DFT results

Formula	Space group	System	Functional	Remark	Result	lab value
B2 RuZr	#221	-1.5% biaxial strain parallel to (001)	WC	doubtful	mean Fermi speed 6.270 10⁵ m/s	-
α′-InAg3	-	external pressure of 5 GPa	r2SCAN+D3(BJ)	-	mean Fermi speed 13.20 10⁵ m/s	-
ZrS	#129	[100], [001] shear strain component = +4.5%	AM05	doubtful	mean Fermi speed 5.008 10⁵ m/s	-
L11 CuPt	#166	uniaxial [0001] strain of +3%	DFT (PBE)	-	mean Fermi speed 7.655 10⁵ m/s; E_strained − E_unstrained 8.261 meV per atom	-
ordered W0.25Mo0.75	#123	-	DFT (PBE)	-	mean Fermi speed 4.681 10⁵ m/s	-
L12 Pd3Ti	#221	-	DFT (PBEsol)	-	mean Fermi speed 2.544 10⁵ m/s; free-carrier plasma energy averaged over all directions 2.628 eV; direction-averaged ρλ 31.71 10⁻¹⁶ Ω m²	-
PtZn	#221	-	DFT (PBE)	doubtful	mean Fermi speed 6.172 10⁵ m/s	-
L12 Ni3Si	-	uniaxial [111] strain of +0.8%	DFT (PBE)	-	mean Fermi speed 1.613 10⁵ m/s; E_strained − E_unstrained 0.681 meV per atom; stress along the uniaxial loading direction (positive for tension) 2.522 GPa	-
Cu2CoTi	#99	-	DFT (PBE)	-	mean Fermi speed 2.801 10⁵ m/s	-
NiAs-type NiTe	#194	-	DFT (r2SCAN)	doubtful	mean Fermi speed 4.772 10⁵ m/s	-
AlCu2Ti	#10	using the NiCu2Al cell parameters	SCAN	doubtful	mean Fermi speed 3.053 10⁵ m/s	-
fcc Ag	-	-	DFT (r2SCAN)	-	mean Fermi speed 14.68 10⁵ m/s; free-carrier plasma energy averaged over all directions 9.335 eV; direction-averaged ρλ 8.500 10⁻¹⁶ Ω m²	plasma energy = 8.88 eV (Drude fit to reflectance)
Ti	#191	external pressure of 6 GPa	DFT (LDA)	-	mean Fermi speed 2.594 10⁵ m/s	-
Al3Ti	#123	using the CoAl3 cell parameters	WC	doubtful	mean Fermi speed 3.700 10⁵ m/s	-
B2 CuPd	#221	-	DFT (r2SCAN)	-	mean Fermi speed 4.219 10⁵ m/s; free-carrier plasma energy averaged over all directions 6.027 eV; direction-averaged ρλ 9.524 10⁻¹⁶ Ω m²	-
gamma-CuTi-type AgTi	-	-	DFT (PBE)	doubtful	mean Fermi speed 3.537 10⁵ m/s	-
B2 AlIr	#221	-	DFT (r2SCAN)	-	mean Fermi speed 5.069 10⁵ m/s; free-carrier plasma energy averaged over all directions 4.338 eV; direction-averaged ρλ 24.28 10⁻¹⁶ Ω m²	-
InAgAu2	#156	-	DFT (r2SCAN)	-	mean Fermi speed 10.73 10⁵ m/s	-
AlMoNbTi	#216	-	DFT (r2SCAN)	-	mean Fermi speed 2.172 10⁵ m/s; Voigt–Reuss–Hill shear modulus 56.82 GPa; isotropic Young's modulus in the Voigt–Reuss–Hill (VRH) scheme 153.7 GPa; single-crystal elastic constant C11 222.1 GPa; single-crystal elastic constant C12 149.1 GPa; single-crystal elastic constant C44 76.47 GPa	-
Au2CuIn	P3m1	-	DFT (PBEsol)	-	mean Fermi speed 9.682 10⁵ m/s; Voigt–Reuss–Hill shear modulus 20.42 GPa; isotropic Young's modulus in the Voigt–Reuss–Hill (VRH) scheme 58.02 GPa; single-crystal elastic constant C11 129.0 GPa; single-crystal elastic constant C12 108.8 GPa; single-crystal elastic constant C13 115.8 GPa	-
Cu2AgNi	#139	-	revPBE	-	mean Fermi speed 5.816 10⁵ m/s	-
Ag2TaTi	#187	-	DFT (PBE)	doubtful	mean Fermi speed 2.799 10⁵ m/s	-
AgAl	P-3m1	-	DFT (LDA)	doubtful	mean Fermi speed 6.851 10⁵ m/s	-
hcp Mg	-	-	DFT (PBE)	doubtful	mean Fermi speed 9.482 10⁵ m/s	-